{"formula": "CsRb₃AuICl₂", "sg": "#6", "xc": "PBEsol+D3(BJ)", "remark": "doubtful", "harmonic average of the effective mass of holes over crystal directions [m₀]": 1.617}
{"formula": "SrCaMgAsP", "sg": "Cmc21", "xc": "HSE06", "harmonic average of the effective mass of holes over crystal directions [m₀]": 0.363, "ω_max(Γ) of the simulation cell [cm⁻¹]": 310.5, "ΔE_mix vs. Cmc21 SrCaMgP₂ and Cmc21 SrCaMgAs₂ [meV atom⁻¹]": 2.963}
{"formula": "Ga₄Al₃P₄As₃", "sg": "#160", "xc": "r2SCAN", "harmonic average of the effective mass of holes over crystal directions [m₀]": 0.273}
{"formula": "CsAuSe", "sg": "Cmcm", "xc": "vdW-DF-C09", "harmonic average of the effective mass of holes over crystal directions [m₀]": 0.854}
{"formula": "BaSrPb2O6", "sg": "Imm2", "xc": "PBEsol", "remark": "doubtful", "harmonic average of the effective mass of holes over crystal directions [m₀]": 0.886}
{"formula": "LiZrNO", "sg": "#187", "xc": "TASK", "harmonic average of the effective mass of holes over crystal directions [m₀]": 1.280}
{"formula": "SrSnS₂", "sg": "#6", "xc": "PBEsol", "remark": "doubtful: the gap is so narrow that the bands may be inverted", "harmonic average of the effective mass of holes over crystal directions [m₀]": 0.086}
{"formula": "Be2SnGeAs4", "sg": "I-4", "xc": "mBEEF", "harmonic average of the effective mass of holes over crystal directions [m₀]": 0.192}
{"formula": "AgCd₂GaS₄", "sg": "#121", "xc": "PBEsol", "harmonic average of the effective mass of holes over crystal directions [m₀]": 0.377, "Hill-averaged shear modulus GH [GPa]": 19.59, "modulus of elasticity (Hill average) [GPa]": 53.49, "elastic stiffness c11 [GPa]": 82.69, "elastic stiffness c12 [GPa]": 59.15, "elastic stiffness c13 [GPa]": 58.24}
{"formula": "Fr₂CsScF₆", "sg": "#87", "xc": "EV93", "remark": "doubtful", "harmonic average of the effective mass of holes over crystal directions [m₀]": 5.082}
{"formula": "BaB₂SiO₆", "sg": "#148", "xc": "PBEsol", "harmonic average of the effective mass of holes over crystal directions [m₀]": 5.952, "Hill-averaged shear modulus GH [GPa]": 57.38, "modulus of elasticity (Hill average) [GPa]": 149.9, "elastic stiffness c11 [GPa]": 325.3, "elastic stiffness c12 [GPa]": 77.81}
{"formula": "Sr₂YAgTe₄", "sg": "#10", "xc": "r2SCAN", "harmonic average of the effective mass of holes over crystal directions [m₀]": 0.451}
{"formula": "BaSr₂O₃", "sg": "#164", "xc": "r2SCAN-L", "remark": "doubtful", "harmonic average of the effective mass of holes over crystal directions [m₀]": 0.959}
{"formula": "Ag₃NbS₄", "sg": "#215", "xc": "rMGGAC", "harmonic average of the effective mass of holes over crystal directions [m₀]": 0.835}
{"formula": "B₅N₂As₃", "sg": "#44", "xc": "HSE06", "remark": "doubtful", "harmonic average of the effective mass of holes over crystal directions [m₀]": 0.263}
{"formula": "YTlGeCl₆", "sg": "#149", "xc": "LDA", "harmonic average of the effective mass of holes over crystal directions [m₀]": 1.675, "Hill-averaged shear modulus GH [GPa]": 5.86, "modulus of elasticity (Hill average) [GPa]": 16.25, "elastic stiffness c11 [GPa]": 42.33, "elastic stiffness c12 [GPa]": 31.29}
{"formula": "ScGaAl2N4", "sg": "Cmmm", "xc": "r2SCAN", "harmonic average of the effective mass of holes over crystal directions [m₀]": 0.601}
{"formula": "CsLiTeBrCl₅", "sg": "#1", "xc": "LAK", "remark": "doubtful", "harmonic average of the effective mass of holes over crystal directions [m₀]": 8.758}
{"formula": "In2GaAlTe4", "sg": "C2", "xc": "r2SCAN", "harmonic average of the effective mass of holes over crystal directions [m₀]": 0.654}
{"formula": "Sc₂WN₄", "sg": "#70", "xc": "TASK", "harmonic average of the effective mass of holes over crystal directions [m₀]": 0.963}
{"formula": "Cs₃KAuCl₃", "sg": "#123", "xc": "PBEsol", "harmonic average of the effective mass of holes over crystal directions [m₀]": 0.587, "Hill-averaged shear modulus GH [GPa]": 6.64, "modulus of elasticity (Hill average) [GPa]": 17.20, "ω_max(Γ) of the simulation cell [cm⁻¹]": 116.0, "ΔE_mix vs. Pm-3m K₄AuCl₃ and Pm-3m Cs₄AuCl₃ [meV atom⁻¹]": 18.49, "Poisson's ratio from the Hill-averaged bulk and shear moduli": 0.296}
{"formula": "KAgAcScSe₄", "sg": "#10", "xc": "EV93", "remark": "doubtful", "harmonic average of the effective mass of holes over crystal directions [m₀]": 0.473}
{"formula": "Al₅PAs₃Sb", "sg": "#44", "xc": "optB86b-vdW", "remark": "doubtful", "harmonic average of the effective mass of holes over crystal directions [m₀]": 0.268}
{"formula": "Cd₂SiGePAs₃", "sg": "#1", "xc": "WC", "harmonic average of the effective mass of holes over crystal directions [m₀]": 0.077}
{"formula": "MgBe₇S₅Se₃", "sg": "#156", "xc": "PBEsol", "harmonic average of the effective mass of holes over crystal directions [m₀]": 0.574, "Hill-averaged shear modulus GH [GPa]": 46.14, "modulus of elasticity (Hill average) [GPa]": 116.8, "elastic stiffness c11 [GPa]": 153.8, "elastic stiffness c12 [GPa]": 50.61}
{"formula": "Ca6SeS5", "sg": "P-62m", "xc": "TASK", "harmonic average of the effective mass of holes over crystal directions [m₀]": 0.591}
{"formula": "SrZnOTe", "sg": "#186", "xc": "LMBJ", "harmonic average of the effective mass of holes over crystal directions [m₀]": 0.429}
{"formula": "Hg2SbPO4I2", "sg": "Pm", "xc": "r2SCAN+D3(BJ)", "remark": "doubtful", "harmonic average of the effective mass of holes over crystal directions [m₀]": 1.213}
{"formula": "Pb₆SSe₅", "sg": "#12", "xc": "HISS", "remark": "doubtful", "harmonic average of the effective mass of holes over crystal directions [m₀]": 0.129}
{"formula": "Cd₂Zn₂Se₃Te", "sg": "#8", "xc": "LDA", "harmonic average of the effective mass of holes over crystal directions [m₀]": 0.133}
{"formula": "Sr₄Br₇Cl", "sg": "#6", "xc": "r2SCAN", "remark": "doubtful", "harmonic average of the effective mass of holes over crystal directions [m₀]": 1.510}
{"formula": "K2SiGeH6", "sg": "Pm", "xc": "SCAN+rVV10", "harmonic average of the effective mass of holes over crystal directions [m₀]": 1.336}